Simulation summary

Compound & Space group & Theory & Result \\
\hline
Ge$_9$O$_{16}$ & P1 & r²SCAN & ΔE$_f$ -1.71 eV atom⁻¹ \\
lithium iridate & C2/c & r²SCAN & volumetric mass density 7.95 g cm⁻³; signed distance to the hull of all other phases (positive above) -3 meV per atom; cohesive energy (E$_{coh}$) 4.69 eV atom⁻¹ \\